Computed values

At the DD-PBE0 on HSE06 geometries level, C on O's site next to Cl on O's site in monoclinic ZrO2 [P21/c] (charge -2, spin 1/2, on the O site with 4 Zr at a mean 2.21 Å and the O site with 3 Zr at a mean 2.09 Å, about C1 symmetry, nucleus: Cl with 3 Zr at 2.41 to 2.64 Å, 2 O at 2.63 to 2.69 Å and 1 C at 2.72 Å, part of the defect, 2.41 Å from the atom with the most spin) (remark: the isotropic part lacks core polarization) shows an isotropic hyperfine parameter A_iso of chlorine-35 of -2.72 MHz and an A_aniso(³⁵Cl) (A∥ = A_iso + 2A_aniso) of -0.40 MHz.